Simulation summary

orthorhombic Ni2 Sc2 Si1 (space group Immm), (100)-oriented surface, d_slab = 7.8 Å by HSE06 (remark: doubtful: it includes the strain energy of another functional's geometry) → surface energy σ 1.8 J/m^2
orthorhombic La3 Ni1 Si3 (space group Imm2), (010)-oriented surface, d_slab = 6.5 Å by r²SCAN → electron work function 3.6 eV
monoclinic ordered Sn1.5GeSi0.5N4 (space group Cm), neutral germanium-on-tin antisite (4-fold site), vs. pure elements, 28 atoms/cell by PET-OMAD-S (machine-learned potential) → defect formation energy -0.3 eV
Co2 Cu1 Ni2, (10-10) surface slab, film thickness ~8 Å, plane indexed on the ordered lattice, Pt replacing the outermost Ni atoms by HSE06 → density of states within about 0.2 eV of the Fermi energy 0.237 states/eV per atom, spin polarization near EF -7.84 %, largest on-site spin moment 2.248 μB
Sb2 Te5, neutral antimony-on-tellurium antisite (4-fold site) in a sheet, periodic cell with 35 atoms by HISS → EA 5.1 eV
Ti5Se4 (space group I4/m), W substituting for Ti (7-fold site), 1 in 15 by HSE06 → density of states within about 0.4 eV of the Fermi energy 0.449 states/eV per atom
rhombohedral Ti2 W5 (space group R-3m), substitutional tantalum impurity at the tungsten site (next to 6 Ti and 8 W), x_Ta = 20% by GGA-PBEsol → density of states within about 0.4 eV of the Fermi energy 0.983 states/eV per atom
orthorhombic Cu1 Ge1 Ir1 S4 (space group Imma) by r²SCAN → a-axis lattice constant 6.983 Å, lattice parameter b 7.115 Å, c-axis lattice parameter 9.804 Å
Ba2Pd5B4 (space group C2/m), Ga substituting for B (9-fold site), 1 in 12 by r2SCAN+SOC → density of states within about 0.4 eV of the Fermi energy 0.290 states/eV per atom
MgSc2Pd3 (space group P-3m1), (10-10) surface, 4.0 Å film by GGA-PBEsol → electron work function 3.5 eV
tetragonal ordered Hf2Mo0.5W0.5Pb (space group P4/mmm) by PBEsol+DMFT → maximum long-time d-shell magnetic moment in the paramagnetic phase 0.047 μB, largest unscreened (instantaneous) d-shell local moment 1.653 μB, ratio of the quasiparticle effective mass to the band mass 1.016
V2Pd3 (space group I4/mmm) by MACE-MPA-0 (machine-learned potential) (remark: without LO-TO splitting) → ω_max(Γ) 234 cm⁻¹
tetragonal Al1 Pt5 Sn1 (space group P4/mmm), neutral aluminum-on-tin antisite, vs. pure elements, 28 atoms/cell by WC (remark: doubtful: it includes the strain energy of another functional's geometry) → defect formation energy -1.1 eV
rhombohedral Ca1 Sc1 Se2 (space group R-3m), (10-10)-oriented surface, d_slab = 3.4 Å by GGA-PBEsol → surface energy σ 1.0 J/m^2
VMo2 (space group Cmcm), (110) surface, 12.0 Å film by r2SCAN+SOC → surface energy σ 3.5 J/m^2
Fr3IrF6 (space group Fm-3m), neutral Ir interstitial, 30-atom cell by HSE06 (remark: doubtful: differences from other cells or methods may come from unequal k-meshes, smearings or other settings) → largest on-site spin moment 0.919 μB